First-principles data

PBEsol gives a (110)-oriented surface of cubic Laves phase ZrCr2 (spin-paired calculation) a surface energy of 2.93 J/m².
PBEsol gives a (111)-oriented surface of Re1 W1 (space group P4/nmm) a surface energy of 3.56 J/m².
r2SCAN predicts that a (001)-oriented surface of Cu2 K1 Te2 (space group I4/mmm) has a surface energy of 0.27 J/m².
r2SCAN+D4 predicts that a (001)-oriented surface of As1 Pt6 Sb1 Te2 (space group P2_1/m) has a surface energy of 0.27 J/m².
r2SCAN predicts that a (11-23)-oriented surface of Nb3 O6 Sc1 (space group P6_322) (remark: may be polar) has a surface energy of 1.94 J/m².
r2SCAN gives a (132)-oriented surface of Bi3 Co1 Hf3 Rh2 (space group Imm2) (spin-paired calculation) (remark: may be polar) a surface energy of 1.51 J/m².
r2SCAN gives a (10-11)-oriented surface of Cr1 Ge1 Ta1 (space group P-62m) a surface energy of 2.18 J/m².
r2SCAN gives a (101)-oriented surface of Ag2 Ge1 S4 Zn1 (space group P-42m) a surface energy of 0.47 J/m².
r2SCAN+rVV10 gives a (201)-oriented surface of stibnite antimony(III) sulfide a surface energy of 0.30 J/m².
r2SCAN gives the (110) surface of GeO2 (space group Pbcn) a surface energy of 1.27 J/m².
r2SCAN gives a (11-20)-oriented surface of H4 Mg3 O1 (space group P3m1) a surface energy of 1.00 J/m².
r2SCAN gives the (111) surface of Nb6IrSi (space group F4132) a surface energy of 2.53 J/m².
r2SCAN+rVV10 predicts that a (132)-oriented surface of Al4 In1 Sb5 (space group I-4) has a surface energy of 0.72 J/m².
r2SCAN gives a (100)-oriented surface of Al1 Cu4 Si1 (space group Amm2) a surface energy of 1.07 J/m².
r2SCAN+rVV10 predicts that a (112)-oriented surface of Mo1 W5 (space group Cmmm) has a surface energy of 4.01 J/m².
r2SCAN predicts that a (100)-oriented surface of As4 Ge3 (space group Pnma) (remark: may be polar) has a surface energy of 0.32 J/m².